Computed values

Within PBEsol, Cu2MnTiS2Se2 [Fmm2] (remark: not the ground state) is found to have a S-wave velocity of the polycrystalline material of 1.791 km s⁻¹ and a Debye temperature (elastic) of 222.7 K. Within PBEsol, BaRuCdH6 [Cm] is found to have a S-wave velocity of the polycrystalline material of 2.126 km s⁻¹ and a Debye temperature (elastic) of 311.3 K.